## ordered Ta₀.₅Nb₀.₅N (Pm), Pm chemical order, 33% hetero-pairs
SevenNet-0 (machine-learned potential) results
formation energy: -0.94 eV per atom

## CuAl2-type AgIn₂
HSE06 results
formation energy: -0.05 eV per atom

## N₂O₂Pt (R3̄m)
r2SCAN+D3(BJ) results
formation energy: -0.33 eV per atom

## Ag6Sn (R-3m)
HSE06 results
remark: doubtful: it includes the strain energy of another functional's geometry
formation energy: 0.01 eV per atom

## Zr3TiSe (Pm-3m)
r²SCAN results
formation energy: -0.04 eV per atom

## silver aluminum selenide (P3m1)
RPA@r2SCAN results
formation energy: -0.71 eV per atom

## NaSrSb (P63/mmc)
rSCAN results
formation energy: -0.93 eV per atom

## CGaMnMo (P3̄m1)
GGA-PBEsol results
formation energy: -0.20 eV per atom

## C₂PbSnV₄ (P6̄m2)
HSE06 results
formation energy: -0.36 eV per atom

## TiTa4Mn5 (P4/mmm)
LDA results
remark: doubtful: it includes the strain energy of another functional's geometry
formation energy: -0.26 eV per atom

## scandium oxide (R3̄c)
r²SCAN results
formation energy: -3.84 eV per atom
lab value: Sc2O3 (Ia-3): formation enthalpy -1906.7 kJ/mol, or -3.9523 eV/atom (298 K)

## ordered Hf₁.₅Zr₀.₅InC (P3̄m1), P3̄m1 chemical order, 17% hetero-pairs
r²SCAN results
formation energy: -0.87 eV per atom